{"formula": "alpha-alumina", "sg": "R-3c, No. 167", "case": "Fe_i defect, 0 charge state, S = 1, near-S6 symmetry", "xc": "HSE06", "N↑ − N↓ summed over all Al atoms [electrons]": -0.07, "N↑ − N↓ summed over all Fe atoms [electrons]": 1.96, "N↑ − N↓ summed over all O atoms [electrons]": 0.11}